Calculated properties

Q: What does PBEsol+U give for CoB2O4 (cobalt metaborate) (C2/c) (spin spiral with a rotation angle of 90°)?
A: The magnetization M is 0.00 μ_B/atom.

Q: What does mBEEF give for Mn3Pd4In (I4/mmm) (remark: not the ground state)?
A: The magnetization M is 1.72 μ_B/atom.

Task: estimate the PBEsol result for BaPrAlO4 (I4mm).
Answer: magnetization M 0.29 μ_B/atom

Task: estimate the PBEsol+SOC result for Pr2SeH4 (R-3m).
Answer: magnetization M 0.56 μ_B/atom